{"compound": "YMoN3", "space_group": "Ama2", "method": "r²SCAN", "average phonon frequency of the Y atoms [cm^-1]": 152, "average phonon frequency of the Mo atoms [cm^-1]": 269, "average phonon frequency of the N atoms [cm^-1]": 502}
{"compound": "BaIr2O6", "space_group": "P-31m", "method": "r²SCAN", "mean phonon frequency [cm^-1]": 345, "Debye temperature from the first moment of the phonon density of states [K]": 662, "maximum phonon gap [cm^-1]": 59, "zero-point energy correction [meV/atom]": 64.2, "isochoric specific heat capacity (298 K) [J g⁻¹ K⁻¹]": 0.279}